Simulation summary

Within r²SCAN+rVV10, bis(acetylacetonato)dioxomolybdenum adsorbed on TiN(111) with a full monolayer of O at the next-layer N lattice sites and 1/3 ML H bonded to O (cell footprint 1.62 nm²) (remark: not checked against measurements; includes a rearrangement of the surface) is found to have an adsorption energy of the intact molecule, negative when bound of -1.76 eV.

(dimethylamino)dimethyl(octyl)silane adsorbed on non-crystalline HfO₂ with 6.7 surface OH groups per square nanometer (cell footprint 2.39 nm²) was studied in ωB97M-V//r²SCAN+rVV10 (remark: not checked against measurements; includes a rearrangement of the surface; one patch of a glass that a learned potential made), where its adsorption energy of the intact molecule, negative when bound equals -1.87 eV.

Within r²SCAN+rVV10, bis(ethylcyclopentadienyl)ruthenium adsorbed on a full inhibitor layer of aniline (bound by aniline → C6H6N* + ½ H2; 3.5 per nm²) on W(110) with a (2×1) array of threefold-coordinated O adatoms at a coverage of 0.5 ML (cell footprint 1.70 nm²) (remark: not checked against measurements) is found to have an adsorption energy of the intact molecule, negative when bound of -0.57 eV.